Computed values

When Os on Si's site in 4H-SiC in P63mc (on the hexagonal site of Si, net spin 0 μB at charge 0 and 1 μB at charge -1) is calculated with DD-r²SCAN, the ΔQ in the one-dimensional configuration coordinate diagram (0/-1) is 0.55 amu^½ Å and the maximum atomic displacement between charge states 0 and -1 is 0.05 angstrom.
We ran DD-r²SCAN on the Hᵢ-Hᵢ complex in monoclinic HfO₂ in P2₁/c, no. 14 (net spin 1 μB at charge +1 and 0 μB at charge 0, in a metastable form at charge +1) (remark: one charge is never the lowest (negative U)) and found that its ΔQ in the one-dimensional configuration coordinate diagram (+1/0) is 4.13 amu^½ Å and its maximum atomic displacement between charge states +1 and 0 is 0.80 angstrom.